DD-r2SCAN + one-dimensional multiphonon theory with HSE06 coupling predicts that a S dopant on a N site (SN) in wurtzite aluminium nitride (No. 186) (net spin 0 μB at charge +1 and 1 μB at charge 0) (remark: from an extrapolated curve; other routes probably dominate; near or past the s-wave limit, so it only shows fast capture; such values missed their lab check badly, and real capture can be far faster) has a direct multiphonon-emission cross section for conduction-band electron capture at 300 K, q = +1 of 6e-13 cm². HSE06 + one-dimensional multiphonon theory gives a missing N atom adjacent to a Ti dopant on a Si site (VN–TiSi) in β-trisilicon tetranitride (on the N site with 3 Si neighbours at a mean 1.74 Å, net spin 1 μB at charge -2 and 2 μB at charge -3) (remark: the spin is unsure; the repulsion is overstated; such values missed their lab check badly, and real capture can be far faster) a direct multiphonon-emission cross section for conduction-band electron capture at 300 K, q = -2 of 2.6e-21 cm², a direct multiphonon-emission cross section for conduction-band electron capture at 150 K, q = -2 of 6.9e-23 cm², a direct multiphonon-emission cross section for conduction-band electron capture at 450 K, q = -2 of 1.5e-20 cm², a direct multiphonon electron capture coefficient at 300 K for the defect in charge state -2 of 3.6e-14 cm³/s and an activation energy of the electron capture cross-section near 300 K, charge state -2 of 0.12 eV. r2SCAN + one-dimensional multiphonon theory with HSE06 coupling predicts that O on a lattice site adjacent to Be on a lattice site (OC–BeC) in diamond (carbon) (net spin 1 μB at charge +1 and 0 μB at charge 0) (remark: such values missed their lab check badly, and real capture can be far faster) has a direct NMP hole capture cross section, 300 K, charge state 0 of 2.6e-14 cm². HISS + one-dimensional multiphonon theory with HSE06 coupling predicts that a C dopant on an O site (CO) in hafnium dioxide (HfO2) (No. 29) (on the O site with 4 Hf neighbours at a mean 2.18 Å, net spin 1 μB at charge +5 and 0 μB at charge +4) (remark: it has rearranged away from the named sites; one charge is never the lowest (negative U); an unsure charge correction; a lower structure may be missing; the repulsion is overstated; such values missed their lab check badly, and real capture can be far faster) has a direct NMP hole capture cross section, 300 K, charge state +4 of 1.5e-21 cm². HSE06 + one-dimensional multiphonon theory gives a P dopant on an O site (PO) in monoclinic gallia (on the O site with 3 Ga neighbours at a mean 1.91 Å, net spin 0 μB at charge +1 and 1 μB at charge 0, in a metastable form at charge +1) (remark: a lower electronic state was found; one charge is never the lowest (negative U); one vibration describes it poorly; from an extrapolated curve; other routes probably dominate; such values missed their lab check badly, and real capture can be far faster) a direct multiphonon-emission cross section for conduction-band electron capture at 300 K, q = +1 of 1e-20 cm², a direct multiphonon-emission cross section for conduction-band electron capture at 150 K, q = +1 of 3.2e-24 cm², a direct multiphonon-emission cross section for conduction-band electron capture at 450 K, q = +1 of 2.8e-19 cm², a direct multiphonon electron capture coefficient at 300 K for the defect in charge state +1 of 2.2e-13 cm³/s and an activation energy of the electron capture cross-section near 300 K, charge state +1 of 0.25 eV. HSE06 + one-dimensional multiphonon theory gives Cu on Ga's site in CuAu-I ordered InGaAs2 (P-4m2) (net spin 1 μB at charge -1 and 0 μB at charge -2) (remark: from an extrapolated curve; other routes probably dominate; such values missed their lab check badly, and real capture can be far faster) a direct NMP hole capture cross section, 300 K, charge state -2 of 4.7e-20 cm², a direct NMP hole capture cross section, 150 K, charge state -2 of 5.6e-22 cm², a direct NMP hole capture cross section, 450 K, charge state -2 of 6.6e-19 cm², a hole trapping coefficient at 300 K via direct multiphonon emission, trap charge state -2 prior to capture of 8.3e-13 cm³/s and an Ea(σp) near 300 K, q = -2 before capture of 0.18 eV. HISS + one-dimensional multiphonon theory with HSE06 coupling gives a missing As atom adjacent to a N dopant on an As site (VAs–NAs) in ZB gallium(III) arsenide (net spin 0 μB at charge +1 and 1 μB at charge 0) (remark: one charge is never the lowest (negative U); such values missed their lab check badly, and real capture can be far faster) a direct NMP hole capture cross section, 300 K, charge state 0 of 3.3e-17 cm². HSE06 + one-dimensional multiphonon theory predicts that a P dopant on a N site adjacent to a Ca dopant on a Ga site (PN–CaGa) in wurtzite gallium(III) nitride (No. 186) (net spin 0 μB at charge +1 and 1 μB at charge 0, in a metastable form at charge 0) (remark: a lower electronic state was found; the carrier changes its orbital on the way; one vibration describes it poorly; from an extrapolated curve; such values missed their lab check badly, and real capture can be far faster) has a direct multiphonon-emission cross section for conduction-band electron capture at 300 K, q = +1 of 1.2e-14 cm², a direct multiphonon-emission cross section for conduction-band electron capture at 150 K, q = +1 of 1.6e-14 cm², a direct multiphonon-emission cross section for conduction-band electron capture at 450 K, q = +1 of 1e-14 cm², a direct multiphonon electron capture coefficient at 300 K for the defect in charge state +1 of 3.1e-07 cm³/s and an activation energy of the electron capture cross-section near 300 K, charge state +1 of -0.01 eV. DD-r2SCAN + one-dimensional multiphonon theory with HSE06 coupling predicts that a Re dopant on a Ti site (ReTi) in antiferrodistortive strontium titanium oxide (net spin 2 μB at charge +1 and 3 μB at charge 0) (remark: the carrier changes its orbital on the way; depends on the cell's size; may include a distortion of the host itself; from an extrapolated curve; such values missed their lab check badly, and real capture can be far faster) has a direct NMP hole capture cross section, 300 K, charge state 0 of 1.2e-21 cm². DD-r2SCAN + one-dimensional multiphonon theory with HSE06 coupling gives a Mg dopant on a Zr site (MgZr) in monoclinic zirconium oxide (net spin 1 μB at charge +1 and 0 μB at charge 0) (remark: the same atoms are lower as another defect; the host also self-traps holes; from an extrapolated curve; near or past the s-wave limit, so it only shows fast capture; such values missed their lab check badly, and real capture can be far faster) a direct NMP hole capture cross section, 300 K, charge state 0 of 3.7e-14 cm². HISS + one-dimensional multiphonon theory with HSE06 coupling predicts that a missing Ti atom (VTi) in rutile titania (net spin 2 μB at charge 0 and 1 μB at charge -1) (remark: one charge is never the lowest (negative U); one vibration describes it poorly; depends on the cell's size; other routes probably dominate; such values missed their lab check badly, and real capture can be far faster) has a direct multiphonon-emission cross section for conduction-band electron capture at 300 K, q = 0 of 1.6e-18 cm². HISS + one-dimensional multiphonon theory with HSE06 coupling predicts that a Zn dopant on a Mg site (ZnMg) in magnesia (MgO) (No. 225) (net spin 1 μB at charge +1 and 0 μB at charge 0) (remark: such values missed their lab check badly, and real capture can be far faster) has a direct NMP hole capture cross section, 300 K, charge state 0 of 9.2e-18 cm². r2SCAN + one-dimensional multiphonon theory with HSE06 coupling predicts that F in an interstitial position adjacent to a missing Si atom (F(i)–v(Si)) in 4H-carborundum (on the quasi-cubic site of Si, net spin 1 μB at charge -2 and 0 μB at charge -3) (remark: such values missed their lab check badly, and real capture can be far faster) has a direct multiphonon-emission cross section for conduction-band electron capture at 300 K, q = -2 of 1.5e-20 cm². HISS + one-dimensional multiphonon theory with HSE06 coupling gives a N dopant on an O site (NO) in A-type lanthanum(III) oxide (net spin 1 μB at charge +2 and 0 μB at charge +1) (remark: one charge is never the lowest (negative U); other routes probably dominate; depends on where the coupling is taken; such values missed their lab check badly, and real capture can be far faster) a direct multiphonon-emission cross section for conduction-band electron capture at 300 K, q = +2 of 9.1e-23 cm². r2SCAN + one-dimensional multiphonon theory with HSE06 coupling gives a P dopant on a Ge site (PGe) in alpha-quartz germanium oxide (No. 152) (net spin 1 μB at charge 0 and 0 μB at charge -1) (remark: one charge is never the lowest (negative U); near or past the s-wave limit, so it only shows fast capture; such values missed their lab check badly, and real capture can be far faster) a direct multiphonon-emission cross section for conduction-band electron capture at 300 K, q = 0 of 9.9e-14 cm². DD-r2SCAN + one-dimensional multiphonon theory with HSE06 coupling predicts that a vacancy of Sc in cubic Sc2O3 (Ia-3) (on the Sc site with 6 O neighbours at a mean 2.12 Å, net spin 1 μB at charge +2 and 0 μB at charge +1) (remark: the same atoms are lower as another defect; the spin is unsure; may be a broken-symmetry spin state; such values missed their lab check badly, and real capture can be far faster) has a direct NMP hole capture cross section, 300 K, charge state +1 of 1.7e-17 cm².